DFT results

LDA run on HfVW [P3m1] finished: density of states within about 0.2 eV of the Fermi energy = 1.177 states/eV per atom, mean carrier speed at the Fermi energy = 2.903 10⁵ m/s
r2SCAN run on BaNiZn [P-6m2] finished: phonon-induced electrical resistivity parallel to the basal plane at room temperature = 20.34 uOhm cm, phonon-induced electrical resistivity in the c direction at room temperature = 31.72 uOhm cm, electron-phonon coupling strength λ = 0.255, conduction-electron mean free path at room temperature = 9.973 nm